First-principles data

We ran r2SCAN molecular dynamics on a recoiling As atom in InGaAs2 (CuAu-ordered zinc blende structure, bonded to 2 Ga and 2 In, 144-atom cell at 0 K, kicked about 3° off [1-11], 5° from pointing at a bonded neighbour, on a line that passes 0.2 Å from the Ga atom 2.5 Å ahead) (remark: not checked against measurements) and found that its total formation energy of the relaxed defects left by a recoil of 9.95 eV is 4.65 eV. We ran r2SCAN on r2SCAN+rVV10 geometries on a C atom (bonded to F and 2 C, and to Al of the surface) of intact adsorbed hexafluorobutadiene on clean AlN(10-10) surface (coverage 1.08 per nm²) (remark: at best metastable, as a reacted form is lower) and found that its Bader atomic charge q(C) in the electronic ground state is 0.16 e, its C Bader charge (core-hole state, incl. hole charge) is -0.55 e and its Bader electrons gained by the adsorbate upon core-hole creation (overestimates the charge transfer) is 0.29.